Compound & Space group & Functional & Remark & Energy of mixing from SrO and BaO in the Fm-3m structure [meV/atom] \\
\hline
ordered Ba0.75Sr0.25O & Pm-3m & PBE & doubtful: it includes the strain energy of another functional's geometry & 30.87 \\
ordered Ba0.25Sr0.75O & Pm-3m & PBE & doubtful: it includes the strain energy of another functional's geometry & 36.49 \\